DFT results

With RPBE on rescaled r²SCAN geometries, we obtain for O_i in Ni3Si (space group Pm-3m) (under 1 bar of O2, if no compound forms) (remark: not checked against measurements) a log10 of the solubility in O atoms per host atom (100 °C) of -22.4, a log10 of the solubility in O atoms per host atom (400 °C) of -14.5 and a log10 of the solubility in O atoms per host atom (800 °C) of -10.8. Calculations on acid hydrolysis of the Si–N bond in the silicon nitride cluster model Si(NH2)2F-NHSiH3 by H3O⁺ in aqueous solution (6 further explicit waters, etchant at 1 mol/L, associative path) with ωB97M-V/C-PCM//B3LYP-D4 (remark: this method missed its lab check) yield a Gibbs energy of the product complex relative to the separated reactants (25 °C) of -93.0 kJ/mol. Calculations on F⁻-induced Si–C bond rupture in SiF3-CH2SiH3 (a molecular model of SiC or SiCO) in aqueous media (3 further explicit waters, etchant at 1 mol/L, associative path) with LC-ωPBE-D3(BJ)/SMD//B3LYP-D4 (remark: this method missed its lab check) yield a Gibbs energy barrier at 25 °C (largest rise from the reactants or any minimum reached first) of 121.6 kJ/mol and a log10 of the Eyring rate per bond in s⁻¹ (25 °C, 1 mol/L of etchant) of -8.5. Calculations on an isolated neutral H–Hg atom pair (lowest electronic state found, relative to the separate atoms) with scalar-relativistic Hartree-Fock (remark: not checked against measurements) yield an interaction energy (1.3 Å apart) of 1.721 eV, an interaction energy (1.4 Å apart) of 0.752 eV, an interaction energy (1.5 Å apart) of 0.197 eV and an interaction energy (1.6 Å apart) of -0.090 eV. With a mean-field microkinetic model on optB88-vdW//rev-vdW-DF2 (worse than guessing on published processes), we obtain for thermal ALD of TiSi2 on Si-terminated C54 TiSi2(111) using TiF4 followed by SiH2Cl2 (doses: 10 Pa for 2 s then 100 Pa for 10 s, with 5 s purges) (remark: this model missed its lab check; some by-products' volatility is assumed; saturation is unsure, as dense layers rebuild the surface; self-limited growth; the amount may depend on the film's assumed reach) a net Si growth per cycle (300 °C) of 3.8 atoms/nm², a net Ti growth per cycle (300 °C) of 1.9 atoms/nm², a net Si growth per cycle (400 °C) of 0.58 atoms/nm² and a net Ti growth per cycle (400 °C) of 0.29 atoms/nm². Calculations on the gas-phase dissociation MoMe(CO)3⁺ → MoMe(CO)2⁺ + CO with ωB97M-V//ωB97X-D3(BJ) (remark: not checked against measurements) yield a dissociation energy at 0 K of 1.39 eV. Calculations on the gas-phase dissociation Mn2(CO)10⁺ (rearranged) → Mn(CO)5⁺ + Mn(CO)5 with ωB97M-V//ωB97X-D3(BJ) (remark: not checked against measurements; far from the other functionals; the double hybrid and the other functionals disagree) yield a dissociation energy at 0 K of 1.23 eV. Calculations on an isolated pair of neutral In and Hf atoms (lowest electronic state found, the interaction energy over the bare nuclei's repulsion) with scalar-relativistic r²SCAN (remark: not checked against measurements; lacks spin-orbit coupling, which matters here) yield a screening function (1.1 Å apart) of 0.00365, a screening function (1.2 Å apart) of 0.00262, a screening function (1.3 Å apart) of 0.00189, a screening function (1.4 Å apart) of 0.00136, a screening function (1.5 Å apart) of 0.000983 and a screening function (1.6 Å apart) of 0.000704. With r2SCAN meta-GGA, we obtain for an O vacancy holding one H in amorphous Ga-Zn oxide (Ga:Zn = 1:2) (charge 0, with H bonded to Ga at 1.67 Å, Zn at 1.75 Å, and 2.75 Å from the nearest O) (remark: a learned potential made the glass) a Bader charge of H of -0.44 e. Calculations on SiMeCl3 adsorbed on bare anatase TiO2(101) (coverage 0.86 per nm², intact) with r²SCAN+rVV10 (remark: at best metastable, as a reacted form is lower in r2SCAN+rVV10) yield a deformation energy of the surface of 0.04 eV, a deformation energy of the adsorbate of 0.02 eV, an interaction energy of the deformed adsorbate and surface of -0.87 eV and a nonlocal dispersion term of the adsorption energy of -0.39 eV. Calculations on the reaction [C2H5S]* + MoO2Cl2 → Cl* + [C2H5S]MoO2Cl at a full inhibitor layer of ethanethiol (bound by EtSH → C2H5S* + ½ H2; 5.0 per nm²) on TiN (100), bare (1.78 nm² cell) with rev-vdW-DF2//r²SCAN+rVV10 (remark: not checked against measurements; other bonds change too) yield a reaction energy (from the separated reactants to the separated products) of 0.03 eV. With ωB97M-V/C-PCM//B3LYP-D4, we obtain for the Ge–Cl bond-breaking reaction of Ge(OH)3-Cl with H3PO4 in water (3 further explicit waters, etchant at 1 mol/L, associative path) (remark: this method missed its lab check) a Gibbs energy of the product complex relative to the separated reactants (25 °C) of 14.8 kJ/mol. With scalar-relativistic r²SCAN, we obtain for an isolated pair of neutral Ar and Ag atoms (lowest electronic state found, positive if the Ag end is positive) a dipole moment (2 Å apart) of -2.78 D, a dipole moment (2.2 Å apart) of -2.52 D, a dipole moment (2.4 Å apart) of -2.12 D, a dipole moment (2.6 Å apart) of -1.70 D, a dipole moment (2.8 Å apart) of -1.31 D and a dipole moment (3 Å apart) of -0.97 D. Calculations on the SiBrCl3/HfSi(210) adsorption system (Si-terminated surface, crystal axes chosen so that b < c < a) with rev-vdW-DF2 yield a zero-point energy change on adsorption of 0.01 eV, a net Bader charge on the adsorbate of -0.12 e, a work function change on adsorption (one adsorbate per 1.07 nm²) of -0.37 eV and a highest harmonic wavenumber of the adsorbate of 584 cm-1. Calculations on the reaction Ti(CH3NCH2)(N(CH3)2)3* → Ti(N(CH3)2)3* + CH3NCH2* on Al-terminated Al3Ti(110) with r²SCAN+rVV10//rev-vdW-DF2 (remark: the same calculation in rev-vdW-DF2 missed its lab check; the barrier may be too low, as DFT didn't follow the whole path) yield an activation barrier from the adsorbed reactant of 0.62 eV. Calculations on SiHCl3 adsorbed on Ni-terminated δ-Ni2Si(100) (axes b < a < c) with detailed balance with unit sticking on rev-vdW-DF2 (remark: this method missed its lab check on binding energies; some starts fell apart, so it may be short-lived) yield a log10 of the desorption rate constant in s⁻¹ (200 °C) of 0.3, a log10 of the desorption rate constant in s⁻¹ (300 °C) of 3.1 and a log10 of the desorption rate constant in s⁻¹ (400 °C) of 5.0. Calculations on Mn_Ge in diamond-cubic Ge (in its lowest form at each charge) with r2SCAN meta-GGA yield a transition level above valence band (-1/-2) of 0.33 eV, a pressure coefficient of the transition level's height above the valence band (-1/-2) of 20 meV/GPa and a pressure coefficient of the transition level's depth below the conduction band (-1/-2) of 27 meV/GPa. In the lab, Ge (Fd-3m) shows a defect level above the valence band of 0.16 eV (for Mn, double acceptor, first level (0/-)). With DFT (PBEsol), we obtain for W (space group Im-3m) (in biaxial tension in (100), equal strains in the plane, free along its normal) (remark: not checked against measurements) an ideal biaxial strength (first peak of the true stress) of 33.9 GPa and an engineering biaxial strain at the peak stress of 8.6 %. Calculations on W_i in ferroelectric LiNbO3 (space group R3c) with HSE06 hybrid DFT (remark: a lower state may be missing; a further charge may be stable; this method missed its lab check) yield a lowest stable charge of 0.00 e. Calculations on bismuth-doped HfO2 in the polar Pca2_1 phase, Bi on 6.25% of cation sites with compensating V_O on 1.56% of O sites (stress-free, one quasi-random Hf30Bi2O63 cell) with HSE06 on r²SCAN+rVV10 geometries (remark: not checked against measurements) yield a calculated band gap (counting any defect levels) of 3.69 eV. With transition-state theory on r²SCAN+rVV10, we obtain for the reaction [C4H9S]* + MoO2Cl2 → Cl* + [C4H9S]MoO2Cl at a full inhibitor layer of butanethiol (bound by BuSH + OH* → C4H9S* + H2O; 3.3 per nm²), less one molecule per cell, on amorphous HfO2 with 6.7×10¹⁴ OH/cm² (1.19 nm² cell, gas at 10 Pa) (remark: not checked against measurements; one patch of a glass that a learned potential made; with estimated vibrations) a Arrhenius activation energy of desorption of the gaseous product (400 °C) of 1.08 eV, a log10 of the prefactor of desorption of the gaseous product in s⁻¹ (400 °C) of 19.9 and a log10 of the rate constant of desorption of the gaseous product in s⁻¹ (400 °C) of 11.8. With r²SCAN-D4//ωB97X-D3(BJ), we obtain for the gas-phase dissociative ionization e⁻ + InMe2(NMe2) → InMe(NMe2) + CH3⁺ + 2 e⁻ (remark: not checked against measurements) a thermochemical threshold energy at 0 K of 12.59 eV. Calculations on the gas-phase reaction TiCl3(NEtMe) → TiCl2(NEtMe) + Cl with a collision-limit estimate on PBE0-D3(BJ) (remark: not checked against measurements) yield a log10 of an upper bound on the high-pressure rate constant in s⁻¹ (200 °C) of -26.7, a log10 of an upper bound on the high-pressure rate constant in s⁻¹ (300 °C) of -19.0 and a log10 of an upper bound on the high-pressure rate constant in s⁻¹ (400 °C) of -13.7. Calculations on the reaction CCCCHO* → CCCCO* + H* on Ru(10-11) with RPBE//rev-vdW-DF2 (remark: not checked against measurements) yield a reaction energy (each species adsorbed separately) of 0.07 eV.